Computed values

## amorphous ternary oxide containing indium and gallium in a mole ratio of 1 to 5, O atom (bonded to 3 Ga; 2.90 Å from the defect) at an O vacancy with one H 2.2 Å away (charge -1; as H on metal; the missing O was bonded to 3 Ga; the metals nearest to the vacant site are Ga at 1.5 Å, Ga at 1.6 Å, Ga at 2.2 Å, In at 3.2 Å and Ga at 3.4 Å)
DFT (r2SCAN) results
remark: not checked against measurements; a learned potential made the glass; metals trap two of the electrons, and in HSE06 such forms are almost never as stable as charge +1; without the cell's charged background, about 0.2 eV higher per unit of positive charge; with the core hole its sign may differ
initial-state O 1s binding-energy shift (relative to its element's mean in the defect-free film): 0.75 eV
initial-state O 1s binding-energy shift (relative to the same atom without the defect): 0.00 eV

## amorphous ternary oxide containing gallium and zinc in a mole ratio of 1 to 5, O atom (bonded to 1 Ga and 3 Zn; 2.55 Å from the defect) (the lower in shift of 2 such) at an O vacancy with one H 2.4 Å away (charge -1; as H on metal; the missing O was bonded to 4 Zn; the metals nearest to the vacant site are Zn at 1.6 Å, Zn at 1.6 Å, Zn at 1.8 Å, Zn at 2.3 Å and Zn at 3.2 Å)
DFT (r2SCAN) results
remark: not checked against measurements; a learned potential made the glass; the structure isn't a minimum in HSE06; it may ionize in a larger cell; metals trap two of the electrons, and in HSE06 such forms are almost never as stable as charge +1; without the cell's charged background, about 0.2 eV higher per unit of positive charge; with the core hole its sign may differ
initial-state O 1s binding-energy shift (relative to its element's mean in the defect-free film): -0.18 eV
initial-state O 1s binding-energy shift (relative to the same atom without the defect): -0.14 eV

## amorphous Ga-Zn oxide (Ga:Zn = 1:1), O atom (of a hydroxyl; neighbours Zn at 1.91 Å (which has 4 O), Zn at 1.99 Å (4 O), Ga at 2.35 Å (5 O); H at 0.993 Å; 0.99 Å from the defect) at interstitial H (charge +1; as a hydroxyl; nearest metals Zn at 2.2 Å, Zn at 2.5 Å, Ga at 2.7 Å, Zn at 2.7 Å and Ga at 2.8 Å)
DFT (r2SCAN) results
remark: not checked against measurements; a learned potential made the glass; includes a lasting rearrangement of the glass; without the cell's charged background, about 0.2 eV higher per unit of positive charge; with the core hole its sign may differ
initial-state O 1s binding-energy shift (relative to its element's mean in the defect-free film): 0.56 eV
initial-state O 1s binding-energy shift (relative to the same atom without the defect): 0.85 eV

## a-InGaZnO (In:Ga:Zn = 2:1:3), O atom (bonded to 2 In, 1 Ga and 1 Zn; 3.32 Å from the defect) at interstitial H (charge +1; as a hydroxyl; nearest metals In at 2.7 Å, In at 2.8 Å, Zn at 2.8 Å, Zn at 2.8 Å and Ga at 3.1 Å)
DFT (r2SCAN) results
remark: not checked against measurements; a learned potential made the glass; includes a lasting rearrangement of the glass; without the cell's charged background, about 0.2 eV higher per unit of positive charge; with the core hole its sign may differ
initial-state O 1s binding-energy shift (relative to its element's mean in the defect-free film): 0.38 eV
initial-state O 1s binding-energy shift (relative to the same atom without the defect): 0.04 eV